CuCdGaS3 (Cm); a photovoltaic cell's simulation (drift-diffusion, with HSE06's gap and AMSET on r2SCAN's bands); PV cell efficiency (lamp illumination) 17.3 %; FF under lamp light 72 %; short-circuit current per unit incident power under lamp illumination 434 mA/W; open-circuit voltage under lamp illumination 0.55 V
lithium indium oxide (I41/amd); DFT-r2SCAN; total magnetic moment per atom 0.00 μB per atom